Simulation summary

* Ca2MgAg3 (P63/mmc): DFT-r2SCAN quadrupole coupling size (Mg) 1.89 MHz, highest NQR line (Mg) 0.566 MHz, field gradient Vzz (Ag) 4.94 ×10²¹ V/m², field gradient's asymmetry (Ag) 0.91
* ScZr₂ (Cmcm): DFT-r2SCAN permittivity at 633 nm (ε1) -0.98, permittivity at 633 nm (ε2) 25